Calculations on a neutral H interstitial in Hf3SSe5 (space group P3m1) (36-atom cell, from the pure elements) with PET-OMat-S+D3(BJ) (machine-learned potential) yield a formation energy of 0.7 eV.
With rev-vdW-DF2, we obtain for a neutral sulfur vacancy (site 1 of 3) in trigonal ordered MoS0.75SeTe0.25 (space group P3m1) (36-atom simulation cell, with respect to the elemental phases) a formation energy of 3.4 eV.
With PBEsol, we obtain for a neutral molybdenum vacancy in trigonal ordered W0.5Mo0.5N (space group P3m1) (36-atom simulation cell, with respect to the elemental phases) a formation energy of 2.0 eV.
Calculations on a neutral indium self-interstitial in trigonal ordered In0.5Ga0.5S0.25Se0.75 (space group P3m1) (biaxially strained by -0.5% in the (0001) plane, supercell of 32 atoms, pure-element chemical potentials) with PBE+D3 (remark: doubtful: it includes the strain energy of another functional's geometry) yield a formation energy of 1.6 eV.
With LDA, we obtain for a neutral ruthenium vacancy in marcasite ruthenium diphosphide (phosphorus-rich, 24 atoms/cell) (remark: doubtful: it includes the strain energy of another functional's geometry) a formation energy of 2.6 eV.
With MACE-MPA-0 (machine-learned potential), we obtain for a neutral nitrogen vacancy in trigonal In3NPAs (space group P3m1) (24-atom simulation cell, with respect to the elemental phases) a formation energy of -0.1 eV.
Calculations on a neutral nickel-on-molybdenum antisite defect (next to 8 Al and 2 Cu) in tetragonal Mo-Cu-Ni-Al compound Mo2CuNiAl8 (space group P4/mmm) (24-atom simulation cell, with respect to the elemental phases) with AM05 (remark: doubtful: it includes the strain energy of another functional's geometry) yield a formation energy of 0.7 eV.
Calculations on a neutral tungsten vacancy in hexagonal tungsten disulfide (WS2) (space group P63/mmc) (sulfur-rich, 24 atoms/cell) with LDA+SOC (remark: doubtful: it includes the strain energy of another functional's geometry) yield a formation energy of 3.6 eV.
Calculations on a neutral oxygen vacancy in layered LiTiO2 (space group R-3m) (28-atom simulation cell, with respect to the elemental phases) with MACE-MPA-0 (machine-learned potential) yield a formation energy of 5.7 eV.
With PET-OMat-S (machine-learned potential), we obtain for a neutral molybdenum vacancy in MoAlB MAB phase (30-atom simulation cell, with respect to the elemental phases) a formation energy of 2.5 eV.
Calculations on a neutral lutetium-on-gallium antisite defect in cubic Lu-Ga compound LuGa3 (space group Pm-3m) (gallium-rich, 32 atoms/cell) with MACE-MPA-0 (machine-learned potential) yield a formation energy of 2.8 eV.
With PBE+D3(BJ), we obtain for a neutral selenium self-interstitial in trigonal TiSSe (space group P3m1) (27-atom simulation cell, with respect to the elemental phases) a formation energy of 2.5 eV.
With TPSS, we obtain for a neutral oxygen vacancy (site 2 of 2) in monoclinic ordered Hf0.5Zr0.5GeO4 (space group C2) (24-atom simulation cell, with respect to the elemental phases) (remark: doubtful: it includes the strain energy of another functional's geometry) a formation energy of 4.0 eV.
Calculations on a neutral platinum-on-selenium antisite defect (site 3 of 3) in trigonal SnPtSSe3 (space group P3m1) (24-atom simulation cell, with respect to the elemental phases) with PBE+D3(BJ) yield a formation energy of 0.9 eV.
Calculations on a neutral nickel vacancy in cubic trinickel silicide (Ni3Si) (space group Pm-3m) (silicon-rich, 32 atoms/cell) with PBE yield a formation energy of 0.9 eV.
Calculations on a neutral iodine vacancy in rhombohedral Hg2AsI (space group R3m) (28-atom simulation cell, with respect to the elemental phases) with r2SCAN yield a formation energy of 2.5 eV.
With PBE, we obtain for a neutral silicon vacancy (4-fold site) in rhombohedral cobalt nickel silicide CoNiSi4 (space group R-3m) (24-atom simulation cell, with respect to the elemental phases) (remark: doubtful: it includes the strain energy of another functional's geometry) a formation energy of 1.8 eV.
Calculations on a neutral zinc vacancy (next to 3 S and 1 Se) in trigonal ordered Cd0.5Zn0.5S0.75Se0.25 (space group P3m1) (32-atom simulation cell, with respect to the elemental phases) with PBEsol (remark: doubtful) yield a formation energy of 3.2 eV.
With PBEsol, we obtain for a neutral O vacancy (site 1 of 2) in AlInGa2O6 (space group R3) (40-atom cell, from the pure elements) a formation energy of 4.1 eV.
With rev-vdW-DF2, we obtain for a neutral aluminum vacancy in orthorhombic magnesium aluminum boride MgAlB4 (space group Immm) (24-atom simulation cell, with respect to the elemental phases) a formation energy of 2.1 eV.
Calculations on a neutral tellurium vacancy (site 2 of 2) in a sheet of arsenic telluride (As2Te3) (tellurium-rich, 30 atoms/cell) with LDA (remark: doubtful: it includes the strain energy of another functional's geometry) yield a formation energy of 0.7 eV.
Calculations on a neutral oxygen vacancy in rhombohedral Ba2CuO2Br (space group R-3m) (24-atom simulation cell, with respect to the elemental phases) with PBEsol yield a formation energy of 4.9 eV.
Calculations on a neutral Cl-on-As antisite in Ca3AsCl3 (space group Pm-3m) (28-atom cell, from the pure elements) with r²SCAN+D3(BJ) (remark: doubtful: it includes the strain energy of another functional's geometry) yield a formation energy of 1.5 eV.
Calculations on a neutral indium self-interstitial in trigonal ordered In0.25Ga0.75Te0.5Se0.5 (space group P3m1) (32-atom simulation cell, with respect to the elemental phases) with MACE-MPA-0+D3(BJ) (machine-learned potential) yield a formation energy of 0.9 eV.
Calculations on a neutral gallium vacancy (next to 2 S and 2 Te) in monoclinic Ga2Te2S (space group Cc) (40-atom simulation cell, with respect to the elemental phases) with PBE yield a formation energy of 2.0 eV.
Calculations on the neutral helium interstitial in α-boron (space group R-3m) (48-atom simulation cell, with respect to the elemental phases) with PBEsol yield a formation energy of 1.4 eV.
With PBEsol, we obtain for a neutral selenium vacancy (site 3 of 3) in monoclinic aluminum selenide (Al2Se3) (space group Cc) (selenium-rich, 30 atoms/cell) a formation energy of 2.3 eV.
With Stillinger-Weber (force field), we obtain for a neutral silicon vacancy (site 2 of 3) in open-framework silicon (Si24) (space group Cmcm) (60-atom simulation cell, with respect to the elemental phases) a formation energy of 2.9 eV.
Calculations on a neutral copper vacancy (10-fold site) in monoclinic Ir-Ag-Cu-Al compound Ir2AgCu2Al5 (space group Cm) (30-atom simulation cell, with respect to the elemental phases) with r2SCAN (remark: doubtful: it includes the strain energy of another functional's geometry) yield a formation energy of 1.2 eV.
Calculations on a neutral gold vacancy in tetragonal Pd-Au compound PdAu2 (space group I4/mmm) (gold-rich, 27 atoms/cell) with PET-OMat-S (machine-learned potential) yield a formation energy of 1.0 eV.
Calculations on a neutral lanthanum vacancy in cubic lanthanum antimonide La4Sb3 (space group I-43d) (lanthanum-rich, 28 atoms/cell) with PBE yield a formation energy of 1.7 eV.
With PBEsol, we obtain for a neutral Nb vacancy (site 2 of 2) in TaNb3N4 (space group Imm2) (32-atom cell, from the pure elements) a formation energy of 2.2 eV.